Crystal & Space group & Functional & Remark & Energy of formation [eV per atom] \\
\hline
In$_{4}$N$_{3}$P & Pm & PBEsol+D3(BJ) & doubtful: it includes the strain energy of another functional's geometry & 0.0 \\
MgPbSSe & C2/m & LDA & doubtful: it includes the strain energy of another functional's geometry & -0.9 \\
CaCuMnGe2 & I-4m2 & PET-OMat-S (machine-learned potential) & - & -0.4 \\
V$_{7}$W & I4/mmm & PET-OMat-S (machine-learned potential) & - & 0.0 \\